DFT results

YRh4CuGa2 in P4/mmm was studied in DFT-HSE06, where its mean density of states in a window of roughly ±0.4 eV centred on EF equals 0.319 states/eV per atom.
A neutral Sb-on-In antisite (next to 1 As and 3 N) in In4NAs2Sb in R3m (32-atom cell) was studied in DFT-PBEsol, where its mean density of states in a window of roughly ±0.4 eV centred on EF equals 0.165 states/eV per atom.
Within r2SCAN+rVV10, RaCuB2O5 in C2, No. 5 is found to have a maximum local spin moment of 0.678 Bohr magnetons.
Within DFT-HSE06, a substitutional niobium impurity at the tantalum site in TaIr in P4/mmm, No. 123 (12.5% Nb) is found to have a mean density of states in a window of roughly ±0.4 eV centred on EF of 0.461 states/eV per atom.
Within DFT-HSE06, Cu2CdGeSe2Te2 in C2, No. 5 is found to have a theoretical E_LUMO − E_HOMO of 0.763 eV.
Mg2La3Au3Sn in Amm2, No. 38 was studied in MACE-MPA-0 (machine-learned potential), where its incompressibility equals 61 GPa.
Ag2CrGaF8 in Cmmm, No. 65 was studied in DFT (LDA) (remark: doubtful: it includes the strain energy of another functional's geometry), where its formation energy from the elements equals -2.1 eV atom⁻¹.
ZrTi2PdO in I4/mcm, No. 140 was studied in DFT-r2SCAN, where its mean density of states in a window of roughly ±0.4 eV centred on EF equals 0.762 states/eV per atom.
Within DFT-PBEsol, PdPt6 in C2/m, No. 12 is found to have a volume of 15 A^3/atom.
Within DFT-r2SCAN, VW8Mo4 (0001) in R-3m, No. 166 (11.7 Å film) is found to have a work function of 4.0 eV.
Within DFT-PBEsol, TiHf2NbO8 in Cmmm, No. 65 is found to have a volume of 12 A^3/atom.
Sc4RuCo in I422 was studied in DFT-PBEsol, where its elastic stiffness coefficient c33 equals 169.4 GPa, its elastic stiffness coefficient c44 equals 9.89 GPa, its VRH Poisson's ratio equals 0.387, its aggregate compressional wave velocity VP equals 5.071 km s⁻¹, its polycrystalline transverse sound velocity equals 2.180 km s⁻¹ and its elastic-constant Debye temperature TD equals 276.9 K.
Within DFT-HSE06, a substitutional cobalt impurity at the iron site in ScFeSi in P4/nmm, No. 129 (1 in 8) is found to have a mean density of states in a window of roughly ±0.4 eV centred on EF of 0.443 states/eV per atom.
Within PBEsol+D3, a neutral Zn vacancy in Cd2HgZnS4 in P1 (32-atom cell) is found to have a theoretical largest Eg near the Fermi energy of 1.018 eV and a theoretical E_LUMO − E_HOMO of 0.000 eV.
Within mBEEF, Sc2SbSe (11-20) in P-6m2, No. 187 (5.9 Å film) (remark: doubtful: it includes the strain energy of another functional's geometry) is found to have a γ_surf of 1.0 J/m2.
Within HSEsol, a substitutional zinc impurity at the platinum site in ScRh2PtB in P2/m, No. 10 (1 in 6) is found to have a mean density of states in a window of roughly ±0.4 eV centred on EF of 0.156 states/eV per atom.
KIrS2 in R-3m, No. 166 was studied in DFT-PBEsol, where its volume equals 19 A^3/atom.
Within DFT-HSE06, RaTe (001) in Fm-3m, No. 225 (10.7 Å film) is found to have a theoretical min. direct gap of 2.599 eV.
Within PET-OMat-S (machine-learned potential), Cu2GeSeTe2 in Imm2 (remark: without LO-TO splitting) is found to have a top zone-centre optical mode of 209 cm-1.
MgC2 in P4_2/mnm, No. 136 was studied in DD-RSH-CAM, where its theoretical largest Eg near the Fermi energy equals 4.850 eV and its theoretical E_LUMO − E_HOMO equals 4.850 eV.
Within HSEsol, VMoRu in P4/nmm, No. 129 is found to have a mean density of states in a window of roughly ±0.2 eV centred on EF of 0.477 states/eV per atom.
A neutral native cobalt interstitial in NbCo2Te3 in P2_1/m, No. 11 (24-atom cell) was studied in HISS, where its net μ_spin per cell equals 13.88 Bohr magnetons and its maximum local spin moment equals 1.963 Bohr magnetons.
Within PET-OMat-S (machine-learned potential), a substitutional germanium impurity at the gallium site (site 2 of 2) in Ti4AuGa3 in P4/mmm, No. 123 (1 in 12) is found to have a substitutional energy of -0.1 eV.
Within DFT-PBEsol, HfNi8 in I4/mmm, No. 139 is found to have an incompressibility of 214 GPa.